First-principles data

r²SCAN run on Ga in place of Si at the interface of SiO2 on Si(001), graded model, 0.42×10¹⁴ per cm² (remark: includes band bending; an idealized interface; this method failed its lab check) finished: dopant-induced potential step at the SiO₂/Si interface (positive when SiO₂ bands rise relative to Si) = 0.27 eV